{"formula": "In-Ga-Zn oxide (amorphous, 1:3:6 metal atomic ratio)", "case": "Zn atom (bonded to 3 O at 1.84 to 1.90 Å), defect-free, quenched sample 7", "xc": "HSE06 on r²SCAN geometries", "remark": "such values missed their lab check; a learned potential made the glass", "⁶⁷Zn C_Q [MHz]": 60.4}
{"formula": "pristine α-Al2O3(0001)", "case": "reaction AlCl3(CH3CN)* + CH3CN(g) → AlCl3(CH3CN)2* at a top Al atom (originally bonded to 3 O), 1.37 nm² cell", "xc": "HSE06-D3(BJ)//r²SCAN+rVV10", "remark": "not checked against measurements; a state may be metastable; crowded by its periodic images", "ΔE of ligand uptake [eV]": -0.73}
{"formula": "gas-phase dissociative ionization e⁻ + Pt(CO)3(py) → Pt(CO)2(py) + CO⁺ + 2 e⁻", "case": "py: pyridine", "xc": "B2GP-PLYP-D3(BJ)//ωB97X-D3(BJ)", "remark": "not checked against measurements", "E_th (thermochemical, 0 K) [eV]": 14.74}
{"formula": "nitrogen substituting for oxygen near the interface of amorphous HfO2 on amorphous InGaZn4O7", "case": "2.8 Å into the amorphous HfO2 from interface 2, at a site bonded to 3 Hf + 1 Zn", "xc": "HSE", "remark": "one site in one model; includes a wider rearrangement of the stack; not converged with the cell's size; this method missed its lab check; includes rebonding", "ΔQ between the relaxed geometries of charge states +1 and -1 [amu^½ Å]": 12.6}